First-principles data

Crystal	Symmetry	System	Method	Diffusion barrier of oxygen vacancies along the easiest route, computed with a machine-learning force field (MLFF) [eV]
orthorhombic SiB2O5	Pbam, No. 55	ion: O, by: vacancy, directions: 1	a learned potential (on structures that it relaxed and DFT didn't)	2.81